Task: estimate the r2SCAN+rVV10 result for a surface Al atom (bonded to 3 O and H; 0.3 Å above the adsorbate-free surface's top heavy atom; one of 2 alike) beside reacted SiH4 (split into SiH3 (on Al and O) and H (on Al)) on clean (0001)-oriented α-Al2O3 surface (coverage 0.73 per nm²) (remark: other products may be lower).
Answer: Al-O bond length (min) 1.71 angstrom, largest bond length d(Al–O) 1.72 angstrom and bonded Al–H distance 1.78 angstrom